Computed values

DD-PBE0 gives oxygen vacancy in amorphous InGaZnO4 (cooling rate 270 K/ps) (168-atom model no. 2) (remark: a learned potential made the glass; not checked against measurements; corrected for the glass's own relaxation) a long-range migration barrier from the deepest site (charge +2) of 1.71 eV. PBE0-D3(BJ)//ωB97X-D3(BJ) gives BH(OH2)⁺ formation from gas-phase BH2(OH2) (e⁻ + BH2(OH2) → BH(OH2)⁺ + H + 2e⁻) (remark: not checked against measurements; the neutral has a lower form) a thermochemical threshold energy at 0 K of 10.35 eV. HSE06 hybrid DFT predicts that Ni_B in cubic boron arsenide (chemical potentials referenced to the elemental phases) (remark: a hybrid suits this metal reservoir poorly; not checked against measurements) has a formation energy with Fermi level in mid gap of 1.76 eV, a most stable charge with Fermi level in mid gap of -1 e, a formation energy with Fermi level at valence band top (charge +1) of 1.93 eV, a formation energy with Fermi level at valence band top (charge 0) of 2.06 eV, a formation energy with Fermi level at valence band top (charge -1) of 2.68 eV and a formation energy with Fermi level at valence band top (charge -2) of 4.43 eV. RPBE gives Cl at the coincidence interface of Rh(111) with N-terminated wurtzite AlN(000-1) (one solute atom per 0.75 nm², matched at 4:3 surface cells, rotated by 30°, AlN strained by -0.1% and -0.1%) (remark: the same calculation in r2SCAN missed its lab check; an idealized interface, with no sites tried inside the AlN) a Rice-Wang change in the work of separation per solute atom (negative if embrittling) (solute on the Rh fracture surface) of -3.18 eV.